Calculated properties

r2SCAN predicts that La3LuSc2O9 [P3m1] (-2% biaxial strain in the (0001) plane) has a strain-induced change in total energy of 9.718 meV/atom and a half-trace of the in-plane stress tensor (compression negative) of -5.464 GPa. r2SCAN gives scheelite-type YVO4 [I41/a] (-2.4% (100) biaxial strain) a strain-induced change in total energy of 10.33 meV/atom and a half-trace of the in-plane stress tensor (compression negative) of -5.585 GPa.